Simulation summary

formula  space group  theory  5p orbital population per Cs atom (occupied states)  mean energy of the filled cesium 5p states measured from the valence band edge [eV]  6d orbital population per Ac atom (occupied states)  mean energy of the filled actinium 6d states measured from the valence band edge [eV]  5f orbital population per Ac atom (occupied states)  mean energy of the filled actinium 5f states measured from the valence band edge [eV]
CsLiAc2O4  Cmcm  r²SCAN  5.9  -7.76  1.2  -1.65  0.5  -1.16